Simulation summary

Crystal & System & Theory & Remark & Shortest Al_ads–O_surf bond distance [Å] & Shortest H-bond distance r(H···N), surface O-H donor [Å] & Largest adsorption-induced change in Al-N bond length [Å] & Largest adsorption-induced change in C-N bond length [Å] \\
\hline
Al(NMe2)3 adsorbed on α-cristobalite SiO2(101) with 4.9 single silanols per nm² & coverage 0.61 per nm², intact & r2SCAN+rVV10 & at best metastable, as a reacted form is lower in r2SCAN+rVV10 & 1.93 & 1.52 & 0.079 & 0.025 \\